{"compound": "amorphous indium zinc oxide with an atomic In:Zn ratio of 1:2", "system": "O atom (bonded to 1 In and 2 Zn; 2.85 Å from the defect) at interstitial H (charge -1; as H on metal; nearest metals Zn at 1.6 Å, In at 1.8 Å, Zn at 2.3 Å, Zn at 3.3 Å and In at 3.4 Å)", "method": "HSE06 on r²SCAN geometries", "remark": "such values missed their lab check; a learned potential made the glass; usually not the lowest form at this charge", "quadrupole coupling C_Q of ¹⁷O [MHz]": 3.88}
{"compound": "c-boron nitride", "system": "substitutional Mn impurity at the B site (Mn_{B}), net spin 3 μB at charge +1 and 4 μB at charge 0, in a metastable form at charge +1", "method": "HISS", "mass-weighted displacement ΔQ between the charge states (+1/0) [amu^½ Å]": 0.93, "largest displacement of an atom between the charge states (+1/0) [Å]": 0.11}
{"compound": "AlH3(NMe3) adsorbed on bare CoSi2(111), ending in a Si-Co-Si trilayer", "system": "coverage 0.91 per nm², intact", "method": "r²SCAN+rVV10", "remark": "at best metastable, as a reacted form is lower in r2SCAN+rVV10", "largest change in C-N bond length on adsorption [Å]": 0.010}
{"compound": "clean Mo(110) + 14.3 F/nm²", "system": "recoil ejection of F from the surface, kick along the outward normal to the F atom, which has 2 F-Mo bonds to the surface and is outermost, 0.84 nm² cell at 0 K", "method": "r2SCAN meta-GGA", "remark": "this method missed its lab check on differences between elements' cohesive energies", "frozen-atom removal energy (to take neutral F far away with every atom frozen) [eV]": 5.15}